DFT results

## adsorbed O₃ on clean InAs(110), undissociated, 0.64 molecules/nm²
RPBE-D3//r²SCAN+rVV10 results
remark: the same calculation in r2SCAN+rVV10 missed its lab check; at best metastable, as a reacted form is lower in r2SCAN+rVV10; a bond of the surface opens
Ead (negative values indicate attraction to the surface): -1.79 eV

## (101) surface of α-cristobalite SiO₂ with 4.9 Q³ silanols/nm², band of the Hf-Cl stretch of Cl bonded to Hf (one mode per cell) at the reacting site after the step B-O-H* + HfCl4 → B-O-HfCl3* + HCl (earlier: BCl3 binds at O-H and loses Cl as HCl, then H2O replaces the grafted group's Cl with OH, releasing HCl (twice)), in-plane cell area of 1.6 nm²
DFT (PBEsol) results
remark: not checked against measurements; the product may have lower forms; less sure, as it couples to atoms that were held; rough, from few k-points
absolute IR intensity A per cell (E ∥ surface, both directions summed): 68 km/mol

## substitutional rhenium on an tantalum site in a-Ru₃₇Ta₃₇N₂₆, mean value over the sites sampled
RPBE on r²SCAN geometries results
remark: not checked against measurements; a learned potential made the glass; only 1 site gave a value; sites were chosen for an easy hop of the host's atom
Eb(solute–V_Ta), neighbouring pair, positive for attraction: -0.07 eV
ΔQ relative to Ta self-diffusion (ΔEm − Eb, vacancy mechanism, Eb > 0 for attraction): -0.01 eV

## protolytic elimination of HI from HfH₃I + H₂ to form HfH₄ in the gas phase
collision-limit rate theory on ωB97M-V//ωB97X-D3(BJ) results
remark: this method missed its lab check on rates; no saddle was found, and the real rate may be far lower
upper bound on log10(k∞/cm³ molecule⁻¹ s⁻¹) at 100 °C: -35.2
upper bound on log10(k∞/cm³ molecule⁻¹ s⁻¹) at 200 °C: -29.6
upper bound on log10(k∞/cm³ molecule⁻¹ s⁻¹) at 300 °C: -26.1
upper bound on log10(k∞/cm³ molecule⁻¹ s⁻¹) at 400 °C: -23.5

## a single Ag adatom on Si(111), with one Cl on each top Si atom
DFT (PBEsol) results
remark: the same calculation in r2SCAN+rVV10 missed its lab check on barriers
activation energy for adatom hopping along the easiest direction: 0.132 eV

## perovskite SrTiO₃ with 6 Sr replaced by Pb in a supercell of 8 formula units, SQS, no configurational averaging, zero stress, space group: P4mm
r²SCAN+rVV10 results
remark: not checked against measurements
average bond length at the Pb sites: 2.664 angstrom
shortest bond distance involving lead: 2.507 angstrom
effective coordination number of Pb: 8.7
maximum deviation of lead from its ideal crystallographic position: 0.44 angstrom
average bond length at the Sr sites: 2.727 angstrom
shortest bond distance involving strontium: 2.644 angstrom

## non-crystalline Ga-Zn oxide of metal composition Ga:Zn = 5:1, Ga atom (neighbours O at 1.84, 1.89 and 1.92 Å; H at 1.52 Å; nearest metal Zn at 2.87 Å; 1.52 Å from the defect) at an O vacancy holding two H (charge 0; as two H on metals; the missing O was bonded to 3 Ga; nearest metals Ga at 1.9 Å, Ga at 2.1 Å, Ga at 2.6 Å, Ga at 3.0 Å and Ga at 3.4 Å)
r²SCAN ΔSCF results
remark: not checked against measurements; a learned potential made the glass
Ga 2p core-level shift (CLS) from the mean Ga binding energy in the pristine film: -0.20 eV

## reaction Rh(acac)(cod)* → Rh(cod)* + acac* on Rh(111) precovered with 23.5 B per nm², 1.57 nm² cell, acac: acetylacetonate, cod: 1,5-cyclooctadiene
harmonic transition-state theory on rev-vdW-DF2 results
remark: this method missed its lab check on clean surfaces' barriers; the surface itself rearranges; an adsorbed state may be short-lived; the layer has a lower arrangement that the search missed; the barrier may be far too high, as the path may not begin at the reactant's lowest pose; the saddle has no imaginary mode on a rigid slab; the search may have missed a lower arrangement of the layer; DFT didn't follow the whole path; the saddle is mainly another motion than the bond's breaking; may be too fast, as any rise to the separated fragments isn't counted
log10 of the forward rate coefficient in s⁻¹ at 200 °C: 8.1
log10 of the forward rate coefficient in s⁻¹ at 300 °C: 9.0
log10 of the forward rate coefficient in s⁻¹ at 400 °C: 9.6

## the reaction Ru(acac)2(CO)2(g) + 10/3 O3(g) → Ru(s) + 4 CO2(g) + 8 CO(g) + 7 H2(g), acac: acetylacetonate
RPBE//rev-vdW-DF2 results
remark: this method missed its lab check, putting depositions too far uphill
electronic energy change of the reaction, ΔE: -15.18 eV
reaction free energy ΔG(T = 200 °C, pi = 1 bar for each gas): -26.68 eV
reaction free energy ΔG(T = 300 °C, pi = 1 bar for each gas): -28.71 eV
reaction free energy ΔG(T = 400 °C, pi = 1 bar for each gas): -30.74 eV

## bare monoclinic WO3(001), ordered monolayer of the carboxylic acid C12H25NO2 (R-COOH → RCOO* + H*, R = 11-aminoundecyl, H* on a surface anion), 3.69 molecules per nm², 2 per cell
rev-vdW-DF2 results
remark: not checked against measurements; protons moved, so the layer isn't quite the equation's product
average reaction energy per adsorbate (uncoated surface and gas as reference, negative = favourable): -2.22 eV
area-normalized reaction energy with respect to the uncoated substrate and the vapor (negative values favorable): -8.2 eV/nm²

## zero-bias MIM junction of FE Hf₀.₅Zr₀.₅O₂(001) (Pca2_1) with Mo(110) on both sides, film thickness 8 cation layers, ordered cations, bcc Mo constrained to the film's in-plane lattice, abrupt junctions, one domain, P vs. cubic fluorite, top interface fully Al-substituted in its last cation plane and deficient by 1/2 O per cation of that plane, P towards the substituted interface
TASK on r²SCAN+rVV10 geometries results
remark: not checked against measurements
out-of-plane internal field E_int in the film (positive if parallel to the polarization): -3.5 MV/cm

## 2H-AlN, Zr_Al-B_Al, C1-symmetric defect with net charge +1
RPBE at r²SCAN's lattice results
remark: the structure may be metastable in r2SCAN; the defect has a further local mode, which wasn't calculated
mean B–N distance (defect B to 3 N neighbours): 1.650 angstrom

## 2H-MoS2 (P63/mmc) with Ta on 3.12% of the Mo sites (5.8×10²⁰ cm⁻³), bulk layered crystal, periodic array of neutral dopants, at the undoped r2SCAN+rVV10 lattice, no spin-orbit coupling
HSE06 on r²SCAN+rVV10 geometries results
remark: not checked against measurements
ΔEV on doping (host-core aligned): 0.117 eV
unfolded spectral weight of the valence band maximum: 96 %
Ta-projected weight of the valence-band edge: 2.3 %
doping-induced conduction band edge shift (aligned at the host cores): 0.028 eV
CBM spectral weight: 97 %
Ta contribution to the conduction band minimum: 0.3 %

## the transition state of the gas-phase ligand exchange RuF5 + SiCl4 → RuClF4 + SiCl3F, quartet path
ωB97X-D3(BJ) results
imaginary frequency magnitude: 80 cm-1
sum of Hirshfeld charges on the atoms of the first reactant: -0.05 e
Nα − Nβ on the first reactant fragment: 2.94

## molybdenum substituted on the Al sublattice at the symmetric (112)[1-10] tilt grain boundary in θ-CuAl₂, 1.21 solutes per nm² of boundary
RPBE results
remark: not checked against measurements; may include another fault beside the boundary; a lower structure may exist
minimum E_seg with respect to an equivalent bulk CuAl₂ site (negative if bound): -0.70 eV

## amorphous HfO2 on amorphous SiO2, O atom (bonded to 4 Hf at 2.06 to 2.44 Å; 4.1 Å from the defect's centre; 2.8 Å into the amorphous HfO2 from the interface) at interstitial O (charge -2; 0.3 Å into the amorphous SiO2 from the interface) in a stack
HSE06 hybrid DFT results
remark: one small model of the interface; includes a wider rearrangement of the stack; atoms move off their sites
O IAO charge (ground state): -0.82 e

## bare diamond(100), with symmetric dimers (2×1), Cl atom (bonded to C of the surface) of reacted SiCl4 (split into Cl3Si (on C) and Cl (on C)), adsorbed at an areal density of 0.99/nm²
r²SCAN ΔSCF on r²SCAN+rVV10 geometries results
remark: not checked against measurements; other products may be lower
Cl 2p3/2 binding energy shift relative to Cl bonded to Si in gas-phase SiCl₄: -1.67 eV
ΔBE_initial(Cl 2p3/2) vs. Cl bonded to Si in SiCl₄(g): 0.14 eV
screening contribution to the Cl 2p3/2 binding energy shift with respect to Cl bound to Si in gaseous SiCl₄: -1.81 eV

## aqueous reaction of water with the SiGe model cluster Ge(OH)F₂-SiH₃ that breaks the Ge–Si bond, associative route in pure H₂O, 3 explicit waters in addition to the reactants
LC-ωPBE-D3(BJ)/SMD//B3LYP-D4 results
remark: this method missed its lab check; the change with temperature is unreliable; ωB97M-V's barriers for Ge and SiGe are far above those from measured etch rates
log10 of the Eyring rate constant per bond (s⁻¹) in pure water at 80 °C: -17.3
log10 of the Eyring rate constant per bond (s⁻¹) in pure water at 160 °C: -13.3

## bare Al(111), reaction ZnEt2 → ZnEt* + Et* (dissociative adsorption), 1.10 nm² cell
rev-vdW-DF2//r²SCAN+rVV10 results
remark: not checked against measurements
reactant adsorption energy (negative if bound): -0.61 eV
reaction energy from separated reactants to product: -1.08 eV

## first transition state in the aqueous cleavage of the Si-Si bond of Si(SiH3)2F-SiH3 (a cluster model of silicon) by HF with H3O⁺, 3 further explicit waters, etchant at 1 mol/L, its parts already together, associative path; at this point: Si-F forms and 2 H transfers
ωB97M-V/SMD//B3LYP-D4 results
Wiberg bond index (WBI) for the Si-Si bond to the departing group: 0.97
intrinsic atomic orbital partial charge on the central silicon atom: 0.51 e
IAO charge on the leaving Si: 0.41 e
WBI of the forming Si–F bond: 0.19

## TaCl₅* → TaCl₄* + Cl* on the Si-terminated TaSi₂(10-12) surface with 3.9 N(CH₃)₂/nm² preadsorbed, in-plane cell area 1.53 nm²
harmonic transition-state theory on r²SCAN+rVV10//rev-vdW-DF2 results
remark: the same calculation in rev-vdW-DF2 missed its lab check on clean surfaces' barriers; the layer rearranges into a higher form than its reference, and a lower one may exist; the barrier may be far too high, as the top wasn't joined to the reactant; no saddle, as the path falls straight to the products; may be too fast, as any rise to the separated fragments isn't counted
log10 of the forward rate coefficient in s⁻¹ at 200 °C: -0.5
log10 of the forward rate coefficient in s⁻¹ at 300 °C: 1.6
log10 of the forward rate coefficient in s⁻¹ at 400 °C: 3.0
log₁₀ of the reaction probability per gas-surface collision at 300 °C, without blocking by the layer: -9.3

## amorphous indium gallium zinc oxide with an atomic ratio of In:Ga:Zn = 1:3:6, O atom (neighbours Ga at 1.91 Å (which has 4 O), Zn at 1.92 Å (3 O), Zn at 2.07 Å (4 O), Zn at 2.39 Å (5 O); 2.42 Å from the defect) at an O vacancy holding one H (charge +1; as H on metal; the missing O was bonded to 1 Ga and 3 Zn; nearest metals Ga at 1.7 Å, Zn at 2.0 Å, Zn at 2.1 Å, Zn at 2.6 Å and Zn at 3.4 Å)
LAK ΔSCF on r²SCAN geometries results
remark: not checked against measurements; a learned potential made the glass; without the cell's charged background, about 0.2 eV higher per unit of positive charge
O 1s core-level shift (CLS) from the mean O binding energy in the pristine film: 0.09 eV

## amorphous Al2O3 on amorphous InGaZn4O7, O atom (bonded to 3 Al at 1.77 to 1.79 Å; 1.7 Å from the defect's centre; 3.7 Å into the amorphous Al2O3 from the interface) at an O vacancy with added H (charge +3; 3.7 Å into the amorphous Al2O3 from the interface) in a stack
PBEsol ΔSCF on HSE06 geometries results
remark: atoms' shifts narrowly missed their lab check; one small model of the interface; includes a wider rearrangement of the stack; atoms move off their sites; the passivant doesn't stay bonded at the defect; a lower structure may be missing
ΔEB(O 1s) referenced to the average line position inside the a-Al₂O₃ layer without the defect: 1.53 eV
initial-state term of the O 1s XPS chemical shift, measured from the mean peak position within the amorphous Al₂O₃ layer of the model without the defect: 1.34 eV
O 1s binding energy shift arising from final-state effects, relative to the average line inside the amorphous Al₂O₃ in the absence of the defect: 0.19 eV

## hydroxylated monoclinic HfO2(001), with 7.6 bridging OH per nm², C atom (in C3H8HfN; bonded to 3 H and C) of the adsorbed product of the step O-H* + (O)2Hf(NEtMe)2* → (O)3Hf(NEtMe)* + HNEtMe (earlier: Hf(NEtMe)4 binds at O-H and loses NEtMe as HNEtMe, then the grafted group loses NEtMe as HNEtMe to another O-H), coverage 0.95 per nm²
PBEsol ΔSCF on r²SCAN+rVV10 geometries results
remark: its lab check passed, but had no case like this; the product may have lower forms
BE(C 1s) relative to E_vac of the surface prior to adsorption (single-line experimental calibration): 289.97 eV

## bilayer of GaSe-type Ga2SSe (S-Ga-Ga-Se from the bottom) on GaSe in AbbA BccB stacking, anion positions in capital letters, lowest plane first, strained to remove the lattice mismatch
optB86b-vdW results
remark: not checked against measurements
out-of-plane potential difference (top minus bottom, in vacuum): 223.0 mV
ω_shear (rigid layers): 14.5 cm-1
rigid-layer breathing mode frequency: 26.0 cm-1

## single As atom adsorbed on clean GaAs(110)
HSE06//r²SCAN+rVV10 results
remark: the same calculation in r2SCAN+rVV10 missed its lab check on barriers; a lower route may have been missed
activation energy for adatom hopping along the easiest direction: 1.129 eV
adatom migration barrier for hopping in the second most favorable direction: 1.155 eV

## niobium nitride Nb₄N₃ [No. 139], point defect Fᵢ, a further low-energy site, F surrounded by 6 Nb and 5 N, offset 1.90 Å from the closest undisplaced Nb position
r2SCAN meta-GGA results
partial charge on fluorine from Bader analysis: -0.87 e
F Bader volume: 9.1 Å3

## OH-saturated 4H-SiC(0001), each outermost Si carrying one OH, ordered monolayer of the aminosilane C14H16F17NSi (O-H* + R-SiMe2(NMe2) → O-SiMe2R* + HNMe2, R = 1H,1H,2H,2H-perfluorodecyl), 1-molecule cell, 2.04 molecules/nm²
optB88-vdW on rev-vdW-DF2 geometries results
remark: not checked against measurements; on the hexagonally stacked one of this polytype's two terraces; the reference surface relaxed to a lower form
average reaction energy per adsorbate (uncoated surface and gas as reference, negative = favourable): -1.48 eV

## wurtzite AlN(0001) thin-film capacitor with its top and bottom W(110) electrodes shorted together, 8 cation planes thick, bcc W strained to fit the film, abrupt single-domain model, polarized from bottom to top, with one N vacancy in the outermost layer at the bottom interface, one per 42 Å², neutral cell
LDA on r²SCAN+rVV10 geometries results
remark: not checked against measurements
vacancy creation energy referred to N₂ at 0 K, with no correction: 3.07 eV

## the aqueous cleavage of the Si-Si bond of Si(OSiH3)(SiH3)2-SiH3 (a cluster model of silicon under its native oxide) by OH⁻, 3 further explicit waters, etchant at 1 mol/L, associative path
PBE0-D3(BJ)/SMD//B3LYP-D4 results
remark: this method missed its lab check; the change with temperature is unreliable
log10 of the per-bond transition state theory rate in s⁻¹ at 80 °C in 1 M etchant: 5.9

## amorphous indium gallium zinc oxide with an atomic ratio of In:Ga:Zn = 1:1:2, O atom (bonded to 1 In and 3 Zn; 3.57 Å from the defect) at an O vacancy with one H 2.4 Å away (charge -1; as H on metal; the missing O was bonded to 1 In, 1 Ga and 2 Zn; the metals nearest to the vacant site are Zn at 1.5 Å, Zn at 1.6 Å, In at 2.0 Å, Ga at 3.0 Å and Ga at 3.6 Å)
r2SCAN meta-GGA results
remark: such values missed their lab check; a learned potential made the glass; it may ionize in a larger cell; metals trap two of the electrons, and in HSE06 such forms are almost never as stable as charge +1; includes a lasting rearrangement of the glass
electric quadrupole coupling constant C_Q of the O-17 nucleus: -1.41 MHz
quadrupolar asymmetry: 0.56

## non-crystalline In-Zn oxide of metal composition In:Zn = 5:1, O atom (bonded to 3 In and 1 Zn; 2.89 Å from the defect) at an O vacancy with one H 3.7 Å away (charge -1; as H on metal; the missing O was bonded to 3 In; the metals nearest to the vacant site are In at 1.9 Å, In at 2.0 Å, In at 2.4 Å, In at 2.7 Å and Zn at 4.0 Å)
r2SCAN meta-GGA results
remark: such values missed their lab check; a learned potential made the glass; the structure isn't a minimum in HSE06; it may ionize in a larger cell; metals trap two of the electrons, and in HSE06 such forms are almost never as stable as charge +1
electric quadrupole coupling constant C_Q of the O-17 nucleus: 1.21 MHz
quadrupolar asymmetry: 0.85